DFT results

r2SCAN run on C_O+H near the a-SiO2/a-InGaZnO4 interface (model 2), a-InGaZnO4 side of interface 2, d = 3.4 Å (remark: one site in one model; a metastable level in HSE06; the glass itself may hold the carrier; includes a wider rearrangement of the stack; the same calculation in HSE06 missed its lab check) finished: trap energy ET − EV for the +2/+1 transition, with respect to the a-InGaZnO4 valence band = 1.21 eV
HSE06 run on O-site C with added H close to the a-Al2O3/a-InGaZnO4 interface, a-InGaZnO4 side of interface 2, d = 3.5 Å (remark: one site in one model; a metastable level; the glass itself may hold the carrier; includes a wider rearrangement of the stack; an unsure charge correction; this method missed its lab check) finished: trap energy ET − EV for the +2/+1 transition, with respect to the a-InGaZnO4 valence band = 2.16 eV
HSE06 run on interstitial O near the interface of amorphous HfO2 on amorphous InGaZnO4, 6.1 Å into the amorphous InGaZnO4 from interface 1, bonded to 1 In + 1 O + 1 Zn at charge 0, bonded to 3 Ga + 1 In at charge -2 (remark: one site in one model; one charge is only metastable; the glass itself may hold the carrier; this method missed its lab check) finished: trap energy ET − EV for the 0/-1 transition, with respect to the a-InGaZnO4 valence band = 2.68 eV, Ec − E(0/-1), amorphous InGaZnO4 = -0.06 eV, trap energy ET − EV for the 0/-1 transition, with respect to the a-HfO2 valence band = 2.45 eV, Ec − E(0/-1), amorphous HfO2 = 3.11 eV